We ran DFT (PBEsol) on Ga2InAlCu2Ag2Se4Te4 [C2] (remark: doubtful: the gap is so narrow that the bands may be inverted) and found that its hole mass (harmonic mean over directions) is 0.189 m_e.
When titanium at the tungsten position in monoclinic nickel tungsten oxide (1 in 4) is calculated with r2SCAN meta-GGA (remark: not the ground state), the lattice constant a is 4.500 Å, the lattice constant b is 5.551 Å, the lattice constant c is 4.907 Å, the mean distance from the doped site to its 6 nearest neighbours is 1.991 Å and the change in volume per atom is -3.647 %.
When CrMo6TiN8 [P-1] is calculated with v2-sregTM, the density of states within about 0.4 eV of the Fermi level is 0.406 states/eV per atom.
When strontium at the potassium position (site 1 of 2) in NbTa3K4O12 [R-3m] (1 in 8) is calculated with rMS-RPBEl (remark: doubtful: it includes the strain energy of another functional's geometry), the substitution energy is -2.28 eV.